Na4Zr5O12 [P-3m1, #164]
functional: r²SCAN
electron density-of-states effective mass: 0.78 mₑ
effective DOS Nc (T = 300 K): 1.7e+19 per cm³
energy separation to the next conduction band: 1.32 eV
hole effective mass mp*: 2.4 mₑ
effective hole mass for density of states calculations: 2.6 mₑ
effective density of states in the valence band at 300 K: 1.1e+20 per cm³

K(HF)(H2PO4) [P21/c, #14]
functional: r²SCAN
electron density-of-states effective mass: 0.53 mₑ
effective DOS Nc (T = 300 K): 9.7e+18 per cm³
energy separation to the next conduction band: 1.62 eV
effective hole mass for density of states calculations: 35 mₑ
effective density of states in the valence band at 300 K: 5.2e+21 per cm³
energy separation between the two highest valence bands: 0.00 eV

Cs2SrCl4 [Pbam]
functional: r2SCAN+rVV10
electron density-of-states effective mass: 0.53 mₑ
effective DOS Nc (T = 300 K): 9.7e+18 per cm³
energy separation to the next conduction band: 0.50 eV
hole effective mass mp*: 6.6 mₑ
effective hole mass for density of states calculations: 6.2 mₑ
effective density of states in the valence band at 300 K: 3.9e+20 per cm³

BaAg2Se2 [Pnma]
functional: r2SCAN+rVV10
electron density-of-states effective mass: 0.20 mₑ
effective DOS Nc (T = 300 K): 2.2e+18 per cm³
energy separation to the next conduction band: 0.93 eV
hole effective mass mp*: 0.57 mₑ
effective hole mass for density of states calculations: 0.84 mₑ
effective density of states in the valence band at 300 K: 1.9e+19 per cm³

CsVF3 [Pm-3m]
functional: r2SCAN+U
electron density-of-states effective mass: 5.1 mₑ
effective DOS Nc (T = 300 K): 2.9e+20 per cm³
energy distance to the next-lowest conduction band with the same spin orientation: 0.00 eV
hole effective mass mp*: 21 mₑ
effective hole mass for density of states calculations: 45 mₑ
effective density of states in the valence band at 300 K: 7.5e+21 per cm³

Rb3Ti2Br9 [Cmc21, #36]
functional: r2SCAN+U+rVV10
electron density-of-states effective mass: 3.7 mₑ
effective DOS Nc (T = 300 K): 1.8e+20 per cm³
energy distance to the next-lowest conduction band with the same spin orientation: 0.00 eV
separation between the spin-up and spin-down conduction band minima: 0.51 eV
hole effective mass mp*: 7.5 mₑ
effective hole mass for density of states calculations: 5.7 mₑ

Li2Ba2CeSe5 [C2/m, #12]
functional: r2SCAN+rVV10
electron density-of-states effective mass: 23 mₑ
effective DOS Nc (T = 300 K): 2.7e+21 per cm³
energy separation to the next conduction band: 0.00 eV
hole effective mass mp*: 1.8 mₑ
effective hole mass for density of states calculations: 2.6 mₑ
effective density of states in the valence band at 300 K: 1e+20 per cm³

C4H4O4 [P21/c, #14]
functional: r2SCAN+rVV10
electron density-of-states effective mass: 5.2 mₑ
effective DOS Nc (T = 300 K): 3e+20 per cm³
energy separation to the next conduction band: 0.00 eV
hole effective mass mp*: 2.1 mₑ
effective hole mass for density of states calculations: 3.8 mₑ
effective density of states in the valence band at 300 K: 1.9e+20 per cm³